Simulation summary

V_O near the a-HfO2/a-Al2O3 interface, 0.9 Å into the amorphous HfO2 from interface 1; TASK (remark: one site in one model; a metastable level in HSE06; the defect moves or rebonds away from this site; a nearby site is lower; a lower state of another sort isn't counted; a lower structure may be missing; the same calculation in HSE06 missed its lab check); defect level (+2/+1) above E_V of a-HfO2 4.73 eV
oxygen interstitial close to the amorphous HfO2/amorphous SiO2 interface, 1.0 Å into the amorphous HfO2 from interface 2, bonded to 2 Hf + 1 O at charge +2, bonded to 2 Hf + 1 Si at charge -2; r2SCAN (remark: one site in one model; the defect moves or rebonds away from this site; not converged with the cell's size; the same calculation in HSE06 missed its lab check); defect level (0/-2) above E_V of a-HfO2 1.40 eV
substitutional N on an O site near the amorphous HfO2/amorphous InGa3Zn2O8 interface, 6.4 Å into the amorphous InGa3Zn2O8 from interface 1, at a site bonded to 2 Ga + 1 In; HSE06 (remark: one site in one model; this method missed its lab check); defect level (0/-1) above E_V of a-HfO2 1.38 eV; E_CBM(a-HfO2) − ε(0/-1) 4.17 eV